[HSE] SrP3 (C2/m), interstitial H (remark: further charges may be stable): E(−/+) - E_VBM = 0.91 eV, E_CBM - E(−/+) = 0.05 eV
[r²SCAN with HSE06 band edges] diamond cubic Si (Fd-3m), interstitial Ag: E(0/+) - E_VBM = 1.12 eV, E_CBM - E(0/+) = 0.03 eV
[HSE] tetragonal In3AgP2Te2 (P-4m2), fluorine-on-tellurium substitution: E(0/+) - E_VBM = 0.72 eV, E_CBM - E(0/+) = 0.00 eV
[r²SCAN with HSE06 band edges] perovskite HfCaS3, manganese-on-hafnium substitution (remark: further charges may be stable): E(−/0) - E_VBM = 0.72 eV, E_CBM - E(−/0) = 1.62 eV, E(2−/−) - E_VBM = 1.02 eV, E_CBM - E(2−/−) = 1.32 eV
[r²SCAN with HSE06 band edges] MgSiAsP (I212121), Si on Mg's site: E(+/2+) - E_VBM = 1.11 eV, E_CBM - E(+/2+) = 0.78 eV, E(0/+) - E_VBM = 1.44 eV, E_CBM - E(0/+) = 0.46 eV
[r²SCAN with HSE06 band edges] orthorhombic MgCa3O4 (Cmmm), lithium-on-magnesium substitution (remark: further charges may be stable): E(−/0) - E_VBM = 0.80 eV, E_CBM - E(−/0) = 4.81 eV
[HSE] tetragonal Ga4GeSb2Te (I-42m), silicon-on-gallium substitution: E(0/+) - E_VBM = 0.91 eV, E_CBM - E(0/+) = 0.00 eV
[r²SCAN with HSE06 band edges] BaGaSnH (P3m1), K on Ba's site: E(−/0) - E_VBM = 0.01 eV, E_CBM - E(−/0) = 0.81 eV
[r²SCAN+rVV10 with HSE06 band edges] C16H6O8Pb2 (C2/m), H vacancy, site 8j at 0.09 0.38 0.72: E(0/+) - E_VBM = 1.55 eV, E_CBM - E(0/+) = 1.70 eV, E(−/0) - E_VBM = 2.47 eV, E_CBM - E(−/0) = 0.78 eV
[DD-RSH-CAM] tetragonal β-Bi2O3, oxygen monovacancy, site 8e at 0.18 0.21 0.55 (remark: further charges may be stable): E(0/2+) - E_VBM = 3.05 eV, E_CBM - E(0/2+) = 0.22 eV
[PBE0] β-Ga2O3 (C2/m), defect pair of a nitrogen-on-oxygen substitution and an indium-on-gallium substitution: E(0/+) - E_VBM = 2.00 eV, E(−/0) - E_VBM = 2.80 eV
[HSE] 21R-SiC (R3m), nitrogen-on-carbon substitution, site 3a at 0 0 0.13: E(0/+) - E_VBM = 2.67 eV, E_CBM - E(0/+) = 0.07 eV; vs observed: SiC (21R, R3m): defect level below the conduction band = 0.04 eV (single crystal, for N, donor, thermal ionization energy at nitrogen concentration about 3e18 cm-3)